First-principles data

## wurtzite aluminum nitride, Ga_Al–Zn_Al center, charge 0, spin 1/2, about Cs symmetry, nucleus: N with 3 Al at 1.90 Å and 1 Zn at 2.21 Å, with the most spin
HSE06 results
integrated p spin density inside the atomic PAW sphere: 0.404 electrons

## interstitial hydrogen just below the ruthenium (10-11) surface, areal hydrogen concentration 1.5 nm⁻², lowest-energy configuration with the atom 2.15–4.3 Å below the surface
RPBE on rescaled rev-vdW-DF2 geometries results
ΔE_abs for ½ H2(g) → H(abs) (exothermic negative): 0.42 eV

## hexagonal La2O3(0001) with 3.3 HF nm⁻² adsorbed on the initially clean surface, 1.20 nm^2 surface supercell
r2SCAN+rVV10 results
remark: a rebuilt layer, which a real surface needn't reach
highest occupied state of the slab's upper half relative to the vacuum level: -4.54 eV
lowest empty level of the top half of the slab, measured from vacuum: -1.05 eV

## α-cristobalite SiO2(101) with a single-silanol density of 4.9 nm⁻², reaction Ga-O-H* + GaMe3 → Ga-O-GaMe2* + CH4 (next cycle's ligand exchange; following O-H* + GaMe3 → O-GaMe2* + CH4 and then O-GaMe2* + H2O → O-GaMe(OH)* + CH4 and then O-GaMe(OH)* + H2O → O-Ga(OH)2* + CH4; the grafted Ga is bonded to one O and one OH of the surface), slab area 1.63 nm² per cell
r2SCAN+rVV10 results
remark: the starting surface has a lower form
equilibrium length of the product's newly created Ga-O bond: 1.83 Å

## alpha-germanium monoselenide, Be_Ge, Δμi = 0 for all elements, relative to the elemental phases
HSE06 results
remark: not checked against measurements
defect formation energy with EF halfway between the VBM and CBM: -0.65 eV
most stable charge state with the Fermi level at midgap: 0.00 e
formation energy E_f of the defect with charge 0 for a Fermi level at the top of the valence band: -0.65 eV

## zinc-blende ZnS(110), with one H2S for each top Zn, a third of them split into SH and H, band of the wag of SH2 bonded to Zn (mixed with the rock of SH2 bonded to Zn; the 2nd highest in wavenumber of 3 such; one mode per cell) at the reacting site after the step S-H* + MoO2Cl2 → S-MoO2Cl* + HCl, 1.2 nm² cell
PBEsol results
remark: not checked against measurements; the product may have lower forms
out-of-plane IR intensity per cell: 1.0 km/mol

## w-indium(III) nitride, Ag_i, with Δμ_Ag = -0.19 eV relative to the elemental phase
r2SCAN with HSE06 band edges results
remark: an unsure finite-size correction; a lower state may be missing; not checked against measurements
formation energy E_f of the defect with charge +1 for a Fermi level at the top of the valence band: 2.58 eV
defect formation energy with EF halfway between the VBM and CBM: 2.92 eV

## TaN(100) (cubic, clean, distorted), surface Ta atom (bonded to 5 N, and to Cl of the adsorbate; 0.7 Å below the adsorbate-free surface's top heavy atom; one of 2 alike) beside intact adsorbed MoCl5, 0.65 nm⁻² coverage
PBEsol ΔSCF on r2SCAN+rVV10 geometries results
remark: its lab check passed, but had no case like this; the thin slab distorts; the surface is metastable, as it has a lower form; may be in another magnetic state; the slab is probably too thin, so it may be 0.4 eV off; its calibration, in a metal, may not carry over
Ta 4f7/2 binding energy (referenced to the Fermi level, calibrated to one measured line): 23.87 eV

## Si-O bond breaking in the Al silicate model anion SiF3-OAl(OH)3⁻ by HF2⁻ in aqueous solution, 3 extra explicit H2O, [etchant] = 1 M, associative pathway
ωB97M-V/SMD//B3LYP-D4 results
remark: this method missed its lab check; continuum solvation is poor at so high a charge; includes the metal's uptake of water; the metal may hold too few waters; forms with a further bridge, which can be much lower, were left out
electronic energy of adduct INT3 minus the sum of the electronic energies of the isolated reactants: -82.0 kJ/mol
relative electronic energy of TS4 (Si–O bond breaking, separated reactants set to zero): -56.1 kJ/mol
electronic energy change from the isolated reactants to the product complex: -108.0 kJ/mol

## interstitial H near the interfaces of the HfO2/SiO2 stack on Si(001), interface 2 (first one between SiO2 and HfO2), 4.8 Å into a-HfO2, bonded to 1 O (charge +1) or 3 Hf (charge -1)
HSE06 results
remark: one site in one model
net spin polarization N↑ − N↓ in charge state +1: 0.00 μ_B
nearest-neighbor distance of the H atom, to O, charge state +1: 0.979 Å
Q(H) from IAO analysis, charge state +1: 0.38 e

## RuTi (Pm-3m), K migration by the vacancy mechanism, on Ru's site, paired with a vacancy of Ru
optB86b-vdW on r2SCAN geometries results
remark: not checked against measurements; activation energies built on it missed their lab check
migration barrier in all three dimensions: 3.96 eV
highest transition-state energy among the impurity hops, referenced to the ground-state impurity–vacancy complex: 3.96 eV

## palladium monosilicide (No. 62), (101) surface, MnP-type structure (b < a < c), 16.5 Å slab relaxed in a 1×1 cell, cleaved between atomic planes 0.85 Å apart, Si-terminated on both sides, Pd atom 0.59 Å below the outermost atom
r²SCAN results
z − z_bulk (z along the outward surface normal): -0.10 Å
lateral displacement relative to the bulk-terminated position: 0.03 Å
net Bader charge: -0.54 e
shortest palladium-silicon distance: 2.477 Å

## Ta2N (P-31m), S trapped at a vacancy of N, the lowest of the inequivalent N sites, S next to 6 Ta, including the vacancy's formation, S taken from S2 gas, removed N referred to the pure element
r²SCAN results
remark: not checked against measurements
solution energy E_sol excluding zero-point energy: 2.83 eV
zero-point-corrected energy of solution ΔE_sol: 2.90 eV

## amorphous indium gallium zinc oxide with an atomic ratio of In:Ga:Zn = 10:1:1, In atom (bonded to 5 O; 3.67 Å from the defect) at interstitial H (charge -1; as H on metal; nearest metals In at 1.8 Å, Ga at 2.3 Å, In at 2.9 Å, In at 2.9 Å and In at 3.7 Å)
LAK on r2SCAN geometries results
remark: such values missed their lab check, which had only other elements; a learned potential made the glass; usually not the lowest form at this charge; the sign means little, as η is near 1
¹¹⁵In C_Q: 134 MHz

## SiHCl(ads) on (Co,Si)-terminated CoSi(100) (Si precoverage = 13.7 atoms/nm²), cell cross-section 1.17 nm^2
rev-vdW-DF2 results
net QTAIM charge on the adsorbate: -0.05 e
change in work function due to adsorption: 0.18 eV
highest-frequency harmonic mode of the adsorbate: 2094 cm^-1

## Sn_Ge-doped rutile-type GeO2 (P42/mnm) at 4.17% Ge-site occupancy (1.5×10^21 cm^-3), periodic charge-neutral doping, pristine r2SCAN lattice constants, SOC not included
HSE06 on r2SCAN geometries results
remark: not checked against measurements
folding-corrected conduction band slope dE/dk relative to the undoped band's, at the energy one electron per dopant would fill up to: 0.99
spectral weight retained by the unfolded CB at the energy that one electron per dopant would fill it to: 99 %
relative Sn weight in conduction-band states at the one-electron-per-dopant filling level: 1.6 %
contribution of the replaced host atom to the conduction band before doping, at the Fermi level for one electron per dopant: 2.4 %

## hydroxylated MgO(111) with 13.1 bridging OH per nm², etch step *Mg + *OH + HCl(g) + H2O(g) → *Mg-Cl + H2O(g) + H2O(g) (HCl turning OH into H2O, with H2O as the proton's relay), supercell cross-section 0.91 nm²
transition-state theory on HSE06-D3(BJ)//r2SCAN+rVV10 results
remark: not checked against measurements; a higher saddle may lie on the way; a lower path may exist; the products lie above the transition state; the saddle covers only a later part of the step; the saddle may be that of another motion
log10(k/s⁻¹) at 25 °C, from an intermediate: -1.9
log10(k/s⁻¹) at 250 °C, from an intermediate: 4.6
log10(k/s⁻¹) at 600 °C, from an intermediate: 8.1

## corundum (aluminum oxide), C_Al–Ca_Al center, charge -3, spin 1/2, about C1 symmetry, nucleus: C with 2 O at 1.41 to 1.46 Å, 1 Al at 2.04 Å and 1 Ca at 2.75 Å, part of the defect and with the most spin
r2SCAN on HSE06 geometries results
remark: in a test radical the isotropic part was over 25% off the all-electron value
isotropic ¹³C hyperfine coupling constant: 376 MHz
¹³C anisotropic hyperfine parameter b (A∥ = a + 2b): 87.0 MHz

## a-InGaO (In:Ga = 1:2), Ga atom (bonded to 5 O; 2.62 Å from the defect) at an O vacancy holding one H (charge -1; as H on metal; the missing O was bonded to 2 In and 1 Ga; nearest metals In at 1.9 Å, In at 1.9 Å, Ga at 1.9 Å, In at 3.3 Å and Ga at 3.5 Å)
r²SCAN results
remark: such values missed their lab check; a learned potential made the glass; metals trap two of the electrons, and in HSE06 such forms are almost never as stable as charge +1; the sign means little, as η is near 1
⁷¹Ga C_Q: -21.9 MHz
asymmetry parameter η of the electric field gradient tensor: 0.90

## interstitial F at the Si-terminated CoSi2(111)–N-terminated WC-type TaN(0001) coincidence boundary, 1 solute per 0.86 nm², 7:12 surface unit cell match, twist angle 10.9°, TaN strain -2.2% and -2.2%
r²SCAN results
remark: not checked against measurements; an idealized interface, with no sites tried inside the TaN; a lower structure may exist; the clean interface may be only metastable; the fracture surfaces are metastable; the conductor would break within itself first
free-surface segregation energy from its most stable form, which pushes one Co off its site into an interstice, in bulk CoSi2 (negative if bound) (solute on the TaN fracture surface): -4.76 eV

## a-Hf2Si2O5N2, reaction Si-N + HCl → Si-Cl + H-N of one molecule with one Si-N bond, single site selected for low ETS, d(Si–N) = 1.7 Å, attacked Si bonded to 3 O + 1 N, leaving N to 2 Si + 2 Hf at θ = 88°, 121°, 142° from this bond
r2SCAN+rVV10 results
remark: a learned potential made the glass; the attacked bond doesn't fully break
zero-point vibrational energy correction to the reaction energy (isolated molecule and bare glass as reactants): 0.13 eV

## OH-terminated amorphous HfO2 (6.7 OH nm⁻²), Cl atom (bonded to Si, and to Hf of the surface) of intact adsorbed Si2Cl6, 0.84 nm⁻² coverage
r2SCAN ΔSCF on r2SCAN+rVV10 geometries results
remark: its lab check passed, but had no case like this; one small patch, and a learned potential made the glass; at best metastable, as a reacted form is lower
EB(Cl 2p3/2) (adsorbate-free surface E_vac = 0, calibrated to one experimental line): 202.87 eV

## B3 aluminium phosphide, Rh_Al, under the most favourable growth conditions for the dopant, Δμ_Rh = -1.3 eV and Δμ_Al = -1.03 eV relative to the elemental phases
r2SCAN with HSE06 band edges results
remark: not checked against measurements
formation energy E_f of the defect with charge +2 for a Fermi level at the top of the valence band: 1.48 eV
formation energy E_f of the defect with charge 0 for a Fermi level at the top of the valence band: 2.61 eV
formation energy E_f of the defect with charge -1 for a Fermi level at the top of the valence band: 4.27 eV
formation energy E_f of the defect with charge -2 for a Fermi level at the top of the valence band: 6.66 eV
defect formation energy with EF halfway between the VBM and CBM: 2.61 eV

## ScF3(100) at its fivefold site, ligand transfer F* + SiHCl(CH3)2 → Cl* + SiHF(CH3)2, which hands Cl to a top Sc atom (originally bonded to 5 F), 1.62 nm² cell
HSE06-D3(BJ)//r2SCAN+rVV10 results
remark: not checked against measurements
pre-reaction adsorption energy, negative for a bound state: -1.02 eV
energy of reaction between the separated reactants and the separated products: -0.26 eV
energy change from the separated reactants to the products as adsorbed, desorption not included: -1.03 eV
desorption energy (E_des) of the gas-phase product: 0.77 eV